Computed values

Compound & Symmetry & Case & Theory & Remark & Result \\
\hline
Au14AgAl & P4/mmm & - & r2SCAN meta-GGA & - & density of states within about 0.4 eV of the Fermi level 0.287 states/eV per atom \\
Mg$_{4}$La$_{2}$PdAu & Amm2 & Ni-on-Au substitution (Ni$_{Au}$), 1 in every 4 substituted & HSE06 hybrid DFT & - & density of states within about 0.4 eV of the Fermi level 0.478 states/eV per atom \\
BaZnCdGa$_{2}$ & C2 & - & HSEsol & - & density of states within about 0.4 eV of the Fermi level 0.380 states/eV per atom \\
Mn5Cr3Co4Ge4 & P-43m & - & LDA (VWN) & doubtful & density of states within about 0.4 eV of the Fermi level 0.561 states/eV per atom; spin polarisation near the Fermi level 40.83 %; largest spin moment on one atom 2.459 μB \\
CaCu$_{2}$P$_{2}$ & I4/mmm & - & GGA-PBEsol & - & density of states within about 0.4 eV of the Fermi level 0.303 states/eV per atom \\
Nb$_{5}$Ge$_{3}$ & Fmmm & Be-on-Ge substitution (Be$_{Ge}$) (10-fold site), 1 in every 12 substituted & GGA-PBEsol & - & density of states within about 0.4 eV of the Fermi level 0.397 states/eV per atom \\
HfZr$_{5}$NbN$_{7}$ & R3m & neutral N monovacancy (V$_{N}$) (site 3 of 7), 42-site supercell & r2SCAN meta-GGA & - & density of states within about 0.4 eV of the Fermi level 0.314 states/eV per atom \\
Ba$_{3}$CaIr$_{2}$O$_{9}$ & P$\bar{3}$m1 & N-on-O substitution (N$_{O}$) (next to 2 Ir), N doping level: 11.1% & MS-PBEl & - & density of states within about 0.4 eV of the Fermi level 0.238 states/eV per atom; spin polarisation near the Fermi level -19.76 %; net spin moment of the cell 0.964 μB; largest spin moment on one atom 0.258 μB \\
La$_{6}$SnGe & P4/mmm & neutral La monovacancy (V$_{La}$) (next to 8 La and 4 Sn), 32-site supercell & mBEEF & - & density of states within about 0.4 eV of the Fermi level 1.151 states/eV per atom \\
Au$_{3}$In$_{3}$Sb & R$\bar{3}$ & - & HSE06 hybrid DFT & - & density of states within about 0.4 eV of the Fermi level 0.335 states/eV per atom \\
AlTe & Fm-3m & - & HSE06 hybrid DFT & - & density of states within about 0.4 eV of the Fermi level 0.309 states/eV per atom \\
TiMo2Si2C5 & R3m & Ta substituting for Ti, 1 in 4 & GGA-PBEsol & - & density of states within about 0.4 eV of the Fermi level 0.367 states/eV per atom \\
Ca$_{4}$Au$_{3}$Sb & I4/mmm & neutral Sb monovacancy (V$_{Sb}$), 32-site supercell & GGA-PBEsol & - & density of states within about 0.4 eV of the Fermi level 0.501 states/eV per atom \\
V$_{2}$GaC MAX phase & - & Ta-on-vanadium substitution (Ta$_{V}$), Ta doping level: 25% & GGA-PBEsol & - & density of states within about 0.4 eV of the Fermi level 0.532 states/eV per atom \\
Ba5Sr5Mg2 & C2/m & Sc substituting for Sr (13-fold site), 1 in 15 & HSE06 hybrid DFT & - & density of states within about 0.4 eV of the Fermi level 1.169 states/eV per atom \\
WRu$_{4}$Al$_{3}$ & I4/mmm & - & optB88-vdW & - & density of states within about 0.4 eV of the Fermi level 0.364 states/eV per atom \\
HfZr$_{2}$Ti$_{3}$N$_{6}$ & P2/m & neutral C interstitial (C$_{i}$), 24-site supercell & N12 & - & density of states within about 0.4 eV of the Fermi level 0.384 states/eV per atom \\
La2Pt4PdGa3 & C222 & Zn substituting for Ga (8-fold site), 1 in 9 & r2SCAN meta-GGA & - & density of states within about 0.4 eV of the Fermi level 0.447 states/eV per atom \\
TiNb$_{2}$Ge & Cmcm & - & DFT-LDA & - & density of states within about 0.4 eV of the Fermi level 0.847 states/eV per atom \\
Sn7Ge2Si5 & R3m & As substituting for Ge (next to 1 Si and 3 Sn), 1 in 6 & HSE06 hybrid DFT & - & density of states within about 0.4 eV of the Fermi level 0.165 states/eV per atom \\
Fe$_{2}$CoPtNi$_{8}$ & P2/m & Mo-on-Fe substitution (Mo$_{Fe}$), 1 in every 4 substituted & HISS & - & density of states within about 0.4 eV of the Fermi level 0.270 states/eV per atom; spin polarisation near the Fermi level -6.67 %; net spin moment of the cell 29.39 μB; largest spin moment on one atom 3.439 μB \\
Ti$_{5}$C$_{4}$O & R$\bar{3}$m & P-on-C substitution (P$_{C}$) (site 1 of 2), 1 in every 16 substituted & HSE06 hybrid DFT & - & density of states within about 0.4 eV of the Fermi level 0.252 states/eV per atom \\
UWB$_{4}$ & Cmmm & neutral B monovacancy (V$_{B}$) (site 1 of 3), 24-site supercell & r2SCAN meta-GGA & - & density of states within about 0.4 eV of the Fermi level 0.570 states/eV per atom; spin polarisation near the Fermi level 27.24 %; largest spin moment on one atom 1.601 μB \\
ZrIrIn$_{5}$ & P4/mmm & neutral antisite Zr on the In sublattice (Zr$_{In}$) (12-fold site), 28-site supercell & r²SCAN+SOC & - & density of states within about 0.4 eV of the Fermi level 0.437 states/eV per atom \\